Simulation summary

Calculations on monoclinic Cs3La3Te5S (Cm, #8) with HSE06 yield a calculated band gap of 2.36 eV.
With r²SCAN+rVV10, we obtain for tetragonal Fe2AlGe (P4/mmm, #123) a density of states within about 0.4 eV of the Fermi level of 0.751 states/eV per atom, a spin polarisation near the Fermi level of -27.83 % and a largest spin moment on one atom of 0.164 μB.
With TASK, we obtain for the (10-10) face of trigonal LiRhS2 (P-3m1, #164) (film thickness 12.4 Å) an electron affinity of 4.77 eV.
With HSE06, we obtain for neutral Ge on the Te site (GeTe) (site 2 of 2) in monoclinic La6GeBi2Te3 (C2/m, #12) (36-atom simulation cell) a density of states within about 0.4 eV of the Fermi level of 0.267 states/eV per atom.
Calculations on tetragonal MgBePo2 (P-4m2, #115) with HSE06 yield a density of 6.141 g/cm³, a mean distance to the nearest neighbour of 2.646 Å, a mean distance from Be to its 4 nearest neighbours of 2.580 Å and a mean distance from Mg to its 4 nearest neighbours of 2.847 Å.
With rev-vdW-DF2, we obtain for a neutral Ga vacancy defect (VGa) (site 3 of 7) in triclinic ordered In0.125Ga0.875Te0.125Se0.875 (P1, #1) (32-atom simulation cell) (remark: doubtful: the moment doesn't fit the electron count, so bands are partly filled on this k-mesh) a net spin moment of the cell of 0.578 μB and a largest spin moment on one atom of 0.137 μB.
Calculations on the (001) surface of KAuI4 (P21/c) (20.3 Å film) with vdW-DF-cx (remark: doubtful: it includes the strain energy of another functional's geometry) yield a surface energy of 0.23 J/m².
Calculations on In-site Pt (PtIn) in zinc-blende indium mononitride (1 in every 27 substituted) with MACE-MPA-0 (machine-learned potential) yield a substitution energy of 2.82 eV.
Calculations on tetragonal Ba2Pt3PdZn4 (P-4m2, #115) with HSE06 yield a density of states within about 0.4 eV of the Fermi level of 0.268 states/eV per atom.
With PBEsol, we obtain for the (10-10) face of trigonal LiRhSe2 (P-3m1, #164) (film thickness 13.0 Å) a surface energy of 0.84 J/m².
With HSEsol, we obtain for Ta-site Fe (FeTa) in B1 tantalum(IV) carbide (1 in every 16 substituted) (remark: doubtful) a net spin moment of the cell of 4.134 μB.
Calculations on a neutral Al vacancy defect (VAl) (next to 6 Al, 2 Pt, 2 Rh and 4 Ru) in orthorhombic RuRhPtAl3 (Amm2, #38) (24-atom simulation cell) with HISS yield a density of states within about 0.4 eV of the Fermi level of 0.151 states/eV per atom.
Calculations on the (010) face of monoclinic Ti4CN3 (P2/c, #13) (film thickness 12.0 Å) with HSE06 (remark: doubtful: it includes the strain energy of another functional's geometry) yield a surface energy of 2.93 J/m².
Calculations on a neutral C interstitial (C_i) in monoclinic Tc2P3 (C2/m, #12) (30-atom simulation cell) with r²SCAN+rVV10 yield a density of states within about 0.4 eV of the Fermi level of 0.295 states/eV per atom.
With r²SCAN, we obtain for neutral Mg on the Cu site (MgCu) in monoclinic CaMg2Cu2 (C2/m, #12) (45-atom simulation cell) a density of states within about 0.4 eV of the Fermi level of 0.429 states/eV per atom.
Calculations on monoclinic Sn2Si2Ge3 (Cm, #8) with r²SCAN yield a lattice constant a of 7.191 Å, a lattice constant b of 4.151 Å and a lattice constant c of 23.86 Å.
With HSE06, we obtain for orthorhombic ordered In0.75Ga0.25As (Amm2, #38) a volume of 28.6 Å³ per atom.
Calculations on K-site Cs (CsK) in trigonal K2Pb2Ge2O7 (P-3, #147) (1 in every 6 substituted) with LDA yield a calculated widest gap near the Fermi level of 3.070 eV and a calculated gap between filled and empty levels of 3.070 eV.
Calculations on the (11-20) face of rhombohedral BaPdAg2 (R-3m, #166) (film thickness 4.6 Å) with HSE06 yield a calculated band gap of 0.00 eV.
Calculations on rhombohedral Y8CP3S4 (R-3m, #166) with BEEF-vdW yield a density of states within about 0.4 eV of the Fermi level of 0.280 states/eV per atom.
With r²SCAN+rVV10, we obtain for a neutral Te vacancy defect (VTe) (site 1 of 3) in hexagonal WMo2Te6 (P-6m2, #187) (36-atom cell, chemical potentials of the pure elements) a formation energy of 3.03 eV.
With HSE06, we obtain for a neutral H interstitial (H_i) in orthorhombic Hf3GaN (Cmcm, #63) (30-atom cell, chemical potentials of the pure elements) (remark: doubtful: it includes the strain energy of another functional's geometry) a formation energy of -0.51 eV.
With r²SCAN, we obtain for tetragonal Ba2CuH6 (I4/mmm, #139) a density of states within about 0.4 eV of the Fermi level of 0.132 states/eV per atom.
With r²SCAN+SOC, we obtain for a neutral Si vacancy defect (VSi) (site 4 of 5) in monoclinic ordered Zr0.25Ti0.75Si0.875Ge0.125 (Cm, #8) (32-atom cell, chemical potentials of the pure elements) (remark: doubtful: it includes the strain energy of another functional's geometry) a formation energy of 2.83 eV.
With PET-OMat-S (machine-learned potential), we obtain for neutral Co on the Pt site (CoPt) in tetragonal FeCo2Pt (P4/mmm, #123) (32-atom cell, chemical potentials of the pure elements) a formation energy of 0.58 eV.
Calculations on the (100) face of tetragonal In2GeSTe2 (I4mm, #107) (film thickness 8.4 Å) with HSEsol yield a calculated band gap of 0.29 eV.
With r²SCAN, we obtain for tetragonal ordered Cd0.5Hg0.5S (I-42d, #122) a lattice constant a of 5.900 Å and a lattice constant c of 11.82 Å.
With r²SCAN, we obtain for the (100) face of tetragonal LaNiCuSi2 (I-4m2, #119) (film thickness 8.2 Å) a density of states within about 0.2 eV of the Fermi level of 0.706 states/eV per atom.
With PBEsol, we obtain for monoclinic Sr2Pd2In3 (C2/m, #12) a bulk modulus of 57 GPa.
With rSCAN, we obtain for hexagonal W3P2N (P-62c, #190) (remark: doubtful: it includes the strain energy of another functional's geometry) an energy of mixing from WN and WP in the P-6m2 structure of 260.7 meV/atom.
With OFR2, we obtain for a (100) thin film of CaAuGa (thickness ≈ 8 Å, indices referred to the ordered cell, Ba substituted for the outermost Ca) a calculated band gap of 0.00 eV.
With TM, we obtain for an ultrathin sheet of monoclinic TlGeF2Br (P2_1/m, #11) (3-layer slab) an ionization potential of 5.88 eV.